DFT results

Task: estimate the DFT-r2SCAN result for the AlNi3Y4(001) surface (Pmm2, orthorhombic) (outermost layer Y, subsurface Al).
Answer: work function 3.3 eV